First-principles data

According to DFT-PBEsol, rhombohedral LiSnAs (R3̄m) has a bulk modulus B of 44 GPa. At the SevenNet-0 (machine-learned potential) level, tetragonal LiCd₂InS₄ (I4̄2m) shows a bulk modulus B of 42 GPa.